r2SCAN predicts that Pd2PtZn5 [I4/mmm, No. 139] has a ρλ figure of merit along the worst transport axis of 13.5 ×10⁻¹⁶ Ω m².
r2SCAN+U predicts that Cu2MnSbO4 [P-3m1] has a ρλ figure of merit along the worst transport axis of 253 ×10⁻¹⁶ Ω m² and a current spin polarization of 97 %.
r2SCAN predicts that Y3Pt2Sn4 [C2/m] has a ρλ figure of merit along the worst transport axis of 44.2 ×10⁻¹⁶ Ω m².
r2SCAN predicts that Zr3Fe8Ga [R3m, No. 160] has a ρλ figure of merit along the worst transport axis of 24.2 ×10⁻¹⁶ Ω m² and a current spin polarization of 42 %.
r2SCAN gives ZrRuB4 [Pbam, No. 55] a ρλ figure of merit along the worst transport axis of 19.7 ×10⁻¹⁶ Ω m².
r2SCAN predicts that La2InGa3 [Fmmm] has a ρλ figure of merit along the worst transport axis of 27.2 ×10⁻¹⁶ Ω m².
r2SCAN predicts that Ti4InPN2 [P-6m2, No. 187] has a ρλ figure of merit along the worst transport axis of 23.8 ×10⁻¹⁶ Ω m².
r2SCAN predicts that Zr2Rh2Ge [C2/c] has a ρλ figure of merit along the worst transport axis of 30.4 ×10⁻¹⁶ Ω m².
r2SCAN gives Zr2CTe [R3m] a ρλ figure of merit along the worst transport axis of 52.5 ×10⁻¹⁶ Ω m².
r2SCAN gives Hf2NbTe [P4/mmm, No. 123] a ρλ figure of merit along the worst transport axis of 20.4 ×10⁻¹⁶ Ω m².
r2SCAN gives YSn2 [Cmmm] a ρλ figure of merit along the worst transport axis of 23.9 ×10⁻¹⁶ Ω m².
r2SCAN gives Y2PdPt3Ge4 [P-4m2, No. 115] a ρλ figure of merit along the worst transport axis of 26.7 ×10⁻¹⁶ Ω m².
r2SCAN gives HfVAl [Imma, No. 74] a ρλ figure of merit along the worst transport axis of 37.4 ×10⁻¹⁶ Ω m².
r2SCAN gives Hf3Cu4Ge2 [P-62m] a ρλ figure of merit along the worst transport axis of 30.6 ×10⁻¹⁶ Ω m².
r2SCAN gives La2FeZnC [P4/mmm, No. 123] a ρλ figure of merit along the worst transport axis of 38.4 ×10⁻¹⁶ Ω m².
r2SCAN gives LaMgNi8B2 [P6/mmm] a ρλ figure of merit along the worst transport axis of 42.9 ×10⁻¹⁶ Ω m².
r2SCAN predicts that LaScPd2Si2 [P-3m1, No. 164] has a ρλ figure of merit along the worst transport axis of 18.9 ×10⁻¹⁶ Ω m².
r2SCAN predicts that ScHfZn6 [Amm2, No. 38] has a ρλ figure of merit along the worst transport axis of 23.3 ×10⁻¹⁶ Ω m².
r2SCAN predicts that Hf10Si7 [P-31m] has a ρλ figure of merit along the worst transport axis of 41.6 ×10⁻¹⁶ Ω m².
r2SCAN gives Sr2Al3 [Fdd2, No. 43] a ρλ figure of merit along the worst transport axis of 44.1 ×10⁻¹⁶ Ω m².
r2SCAN gives Zr2TiAs2 [P4/mbm, No. 127] a ρλ figure of merit along the worst transport axis of 31.5 ×10⁻¹⁶ Ω m².
r2SCAN gives CaRh3Sn2 [P6/mmm, No. 191] a ρλ figure of merit along the worst transport axis of 33.0 ×10⁻¹⁶ Ω m².
r2SCAN gives FeCo3 [I4/mmm, No. 139] a ρλ figure of merit along the worst transport axis of 8.25 ×10⁻¹⁶ Ω m² and a current spin polarization of 49 %.
r2SCAN predicts that La2Pt4Ge3P [P-4m2, No. 115] has a ρλ figure of merit along the worst transport axis of 29.2 ×10⁻¹⁶ Ω m².